DFT results

Mg at the fcc Al Σ5 (310)[001] symmetric tilt GB, solute swapped for an Al atom 1.8 Å from the plane of the boundary, one per 1.01 nm² of boundary area by r2SCAN meta-GGA (remark: this method missed its lab check) => segregation energy from a substitutional site in bulk Al (negative if bound) -0.09 eV